monoclinic WCl$_{5}$ (C2/m) | r2SCAN+U+rVV10 | formation energy per atom -1.0 eV per atom [observed: formation enthalpy -0.895 eV/atom (monoclinic)]
tetragonal PdZnAl$_{4}$ (I4$_{1}$/amd) | r2SCAN | formation energy per atom -0.3 eV per atom
tetragonal NiPt$_{5}$Sb (P4/mmm) | r2SCAN | formation energy per atom -0.2 eV per atom
Ta4Ga2C (Pbam) | r2SCAN | formation energy per atom -0.4 eV per atom
hexagonal Sc$_{10}$Ge$_{3}$Sb$_{3}$ (P$\bar{6}$2m) | r2SCAN | formation energy per atom -0.9 eV per atom
monoclinic PbPdSi(P$_{2}$O$_{7}$)$_{2}$ (P2$_{1}$/m) | r2SCAN | formation energy per atom -2.2 eV per atom
triclinic Li$_{2}$PbPaBr$_{8}$ (P$\bar{1}$) | r2SCAN+rVV10 | formation energy per atom -1.5 eV per atom
orthorhombic Rh$_{3}$B$_{2}$ (Fdd2) | r2SCAN | formation energy per atom -0.3 eV per atom
monoclinic La$_{6}$MgCo$_{2}$ (C2/m) | r2SCAN | formation energy per atom 0.0 eV per atom
triclinic C$_{24}$H$_{34}$N$_{2}$O$_{10}$ (P$\bar{1}$) | r2SCAN+rVV10 | formation energy per atom -0.4 eV per atom
trigonal BaCePt$_{2}$As$_{2}$ (P$\bar{3}$m1) | r2SCAN | formation energy per atom -1.3 eV per atom
WFe2Ir (I-4m2) | r2SCAN | formation energy per atom 0.0 eV per atom
Ba2CuTaS6 (P-3m1) | r2SCAN | formation energy per atom -1.4 eV per atom
tetragonal Sc$_{4}$Au$_{2}$O (I4/mmm) | r2SCAN | formation energy per atom -1.4 eV per atom
tetragonal RbIn$_{4}$I$_{5}$ (I4/m) | r2SCAN+rVV10 | formation energy per atom -0.7 eV per atom
YMg2Ni9 (R-3m) | r2SCAN | formation energy per atom -0.2 eV per atom
PtAg5 (Cm) | r2SCAN | formation energy per atom 0.0 eV per atom
monoclinic K$_{2}$Ca$_{3}$Cl$_{8}$ (C2/m) | r2SCAN+rVV10 | formation energy per atom -2.6 eV per atom
orthorhombic Sc$_{3}$RhAg (Cmcm) | r2SCAN | formation energy per atom -0.5 eV per atom
orthorhombic LaCrN$_{2}$ (Cmce) | r2SCAN | formation energy per atom -1.1 eV per atom
Ba2Au4Ga3Ge (P-4m2) | r2SCAN | formation energy per atom -0.6 eV per atom
tetragonal ZrMnNiSi$_{2}$ (I$\bar{4}$m2) | r2SCAN | formation energy per atom -0.7 eV per atom
monoclinic CsPrTiSe$_{4}$ (P2$_{1}$/m) | r2SCAN+rVV10 | formation energy per atom -1.7 eV per atom
orthorhombic La$_{2}$Pd$_{5}$Zn$_{3}$ (Ibam) | r2SCAN | formation energy per atom -0.7 eV per atom
RbBeTiSe3 (P21/m) | r2SCAN+rVV10 | formation energy per atom -1.3 eV per atom
monoclinic NaMn$_{2}$CrCl$_{8}$ (P2/m) | r2SCAN+U | formation energy per atom -1.6 eV per atom
rhombohedral Ta$_{7}$W (R$\bar{3}$m) | r2SCAN | formation energy per atom 0.0 eV per atom
tetragonal BaCrNiAs$_{2}$ (I$\bar{4}$m2) | r2SCAN | formation energy per atom -0.8 eV per atom
tetragonal TlFeBr$_{4}$ (I4$_{1}$/amd) | r2SCAN+U+rVV10 | formation energy per atom -0.7 eV per atom
trigonal TlPaTeO$_{6}$ (P$\bar{3}$1c) | r2SCAN | formation energy per atom -2.0 eV per atom
SrRh2InGe (P4/nmm) | r2SCAN | formation energy per atom -0.7 eV per atom
rhombohedral ZrTiF$_{6}$ (R$\bar{3}$m) | r2SCAN+U | formation energy per atom -3.8 eV per atom